Computed values

PtNiLa2Ge4 (Amm2), 1/1 SL by DFT (PBEsol) -> energy of formation -0.9 eV/atom
CsTlNiSe2 (Imm2) by MACE-MPA-0+D3(BJ) (machine-learned potential) -> energy of formation -0.6 eV/atom
WHfSi (Pnma) by DFT (PBEsol) -> energy of formation -0.7 eV/atom
FeCoYGe2 (I-4m2) by r2SCAN meta-GGA -> energy of formation -0.5 eV/atom
NbZn2Tl (P4/mmm) by revTPSS (remark: doubtful: it includes the strain energy of another functional's geometry) -> energy of formation 0.0 eV/atom
MoNbAs2 (C2), 3/3 SL by WC (remark: doubtful: it includes the strain energy of another functional's geometry) -> energy of formation -0.5 eV/atom
Mg2SiGeO6 (C2/m), 1/1 SL by RPA@r2SCAN -> energy of formation -2.6 eV/atom
GeSe2 (P21/c) by r2SCAN+D3(BJ) -> energy of formation -0.3 eV/atom; vs experiment: GeSe2 (phase not stated): formation enthalpy = -90 kJ/mol (298 K)
NiCuCo4Ru6 (P3m1), 1/1 SL by r2SCAN meta-GGA (remark: doubtful: it includes the strain energy of another functional's geometry) -> energy of formation 0.1 eV/atom
CoMoTiNb (P4mm) by RPA@r2SCAN -> energy of formation -0.1 eV/atom
PdPtNi2Ge2 (P4mm), 1 + 1 superlattice by LAK (remark: doubtful: it includes the strain energy of another functional's geometry) -> energy of formation -0.3 eV/atom
In2RhY (Cmcm) by vdW-DF-cx (remark: doubtful: it includes the strain energy of another functional's geometry) -> energy of formation -0.6 eV/atom
Co2Ta2TiZr (Cmmm), 1/1 SL by r2SCAN meta-GGA -> energy of formation -0.2 eV/atom
Al2PdNiMg4 (P-6m2), 1/1 SL by r2SCAN meta-GGA -> energy of formation -0.4 eV/atom
LaCdSi (I41md) by PET-MAD-S 1.6 (machine-learned potential) -> energy of formation -0.5 eV/atom
RhIrV2 (Cmmm), 1/1 SL by r2SCAN+SOC -> energy of formation -0.5 eV/atom
NiCoFe2 (Pmmm) by DFT (PBEsol) -> energy of formation 0.0 eV/atom
BiIn8Sb (P-3m1), 2/2 SL by HSE06 hybrid DFT (remark: doubtful: it includes the strain energy of another functional's geometry) -> energy of formation 0.0 eV/atom
Fe4RbKSe4 (P4/nmm), 2 + 2 superlattice by r2SCAN meta-GGA (remark: doubtful: it includes the strain energy of another functional's geometry) -> energy of formation -0.6 eV/atom
MoFe3 (Cmcm) by DFT (PBEsol) -> energy of formation 0.1 eV/atom
TaHfTi2C2N2 (C2/m), 2/2 SL by HSE06 hybrid DFT (remark: doubtful: it includes the strain energy of another functional's geometry) -> energy of formation -1.3 eV/atom
Ag2Mg2AsP (P4/nmm), 2/2 SL by AM05 (remark: doubtful: it includes the strain energy of another functional's geometry) -> energy of formation -0.3 eV/atom
NiCoPdPt3Si3Ge3 (P1), 2/2 SL by HSE06 hybrid DFT -> energy of formation -0.5 eV/atom
Pt2Ge2TeSe (P21), 2/2 SL by HSE06 hybrid DFT -> energy of formation -0.6 eV/atom